According to HSE06 ΔSCF, the mean line of the regular As atoms inside the In0.5Ga0.5As in a stack of Al2O3/cation-terminated In0.5Ga0.5As(001) (remark: one small model of the interface; the alloy is an ordered stand-in) has an As 3d core-level shift vs. AsH3 gas (solid BE from the In0.5Ga0.5As VBM, gas BE from the vacuum level) of -8.45 eV.
According to r²SCAN ΔSCF on HSE06 geometries, the mean line of the regular As atoms inside the InAs in a stack of Al2O3 on In-terminated InAs(001) (remark: one small model of the interface) has an As 3d core-level shift vs. AsH3 gas (solid BE from the InAs VBM, gas BE from the vacuum level) of -8.54 eV.